Compound, Space group, System, Method, Remark, Result
Ni₄Mn₂NbTa, P4/mmm, 1 + 1 superlattice, PBEsol+SOC, -, density of states N(E) averaged over approximately EF ± 0.4 eV 0.821 states/eV per atom; maximum site-projected spin moment 2.317 Bohr magnetons; largest orbital moment magnitude on any atom 0.024 Bohr magnetons
Ga₃InN₂As₂, P4̄m2, -, DFT (r2SCAN), -, density of states N(E) averaged over approximately EF ± 0.4 eV 0.071 states/eV per atom
Sc2Cu4Al3Ga3, P6/mmm, 2 + 2 superlattice, DFT (PBEsol), -, density of states N(E) averaged over approximately EF ± 0.4 eV 0.315 states/eV per atom
SrPbH2O2ClBr, P3m1, 1 + 1 superlattice, DFT (PBEsol), -, directional harmonic mean hole mass ⟨1/mh*⟩⁻¹ 1.811 m_e; isotropic shear modulus μ (Hill approximation) 13.79 GPa; isotropic Young's modulus in the Voigt–Reuss–Hill (VRH) scheme 37.18 GPa; elastic tensor component C11 62.76 GPa; elastic tensor component C12 34.36 GPa; elastic tensor component C13 26.47 GPa
ScCoBC, Pmm2, 3 + 3 superlattice, DFT (r2SCAN), -, density of states N(E) averaged over approximately EF ± 0.4 eV 0.509 states/eV per atom
GaTa₂C, R3m, -, DFT (r2SCAN), -, density of states N(E) averaged over approximately EF ± 0.4 eV 0.298 states/eV per atom
InAlAu₂Hf₄, P4/nmm, 2 + 2 superlattice, DFT (r2SCAN), -, V/N 19.3 Å³/atom
AlGa₃Sr, I4mm, -, DFT (r2SCAN), -, E_f -0.43 eV/atom
Si₄N₄SO, Cm, -, SevenNet-l3i5 (machine-learned potential), -, E_f -1.28 eV/atom
TiRhCu4, F-43m, -, SOGGA, "doubtful: the average over energy may be far from the value at the Fermi level itself, and can even change the other way", density of states N(E) averaged over approximately EF ± 0.4 eV 0.633 states/eV per atom
Zn₂CoMn, P4/mmm, -, DFT (r2SCAN), -, E_f -0.12 eV/atom
Co2Ni3Pt3Al4, Pm, 1 + 1 superlattice, EAM (force field), doubtful: it relaxed to a cell whose proportions differ from the given one's by over 8%, isotropic shear modulus μ (Hill approximation) 47.64 GPa; isotropic Young's modulus in the Voigt–Reuss–Hill (VRH) scheme 128.9 GPa; νH 0.353; polycrystalline longitudinal sound velocity 4.548 km/s; shear sound speed (polycrystalline) 2.166 km/s; Debye temperature from elastic constants 305.0 K
Rb₃Cs₃TeSe₅, P31m, 1 + 1 superlattice, DFT (r2SCAN), -, E_f -1.09 eV/atom
W2IrPt, P2/m, 4 + 4 superlattice, DFT (r2SCAN), -, density of states N(E) averaged over approximately EF ± 0.4 eV 0.525 states/eV per atom
SrLu2H8, P4/mmm, -, PET-OMAD-S (machine-learned potential), -, E_f -0.32 eV/atom
Si₂Ge₂N₄SO, Cm, 2 + 2 superlattice, hybrid DFT (HSE06), -, "crystallographic density Dx 3.801 g/cm^3; average nearest-neighbor distance 1.778 Å; a-axis length 5.580 Å; unit-cell edge length b 9.633 Å; cell parameter along the c axis 9.933 Å; ∠(a, c) of the conventional cell 90.71 deg"